Q: What does r2SCAN give for tetragonal CoNi2 [I4/mmm, tetragonal]?
A: The average volume per atom is 10.6 A^3/atom.

Task: estimate the r2SCAN result for HfNb2Cu [P42/mmc].
Answer: average volume per atom 17.4 A^3/atom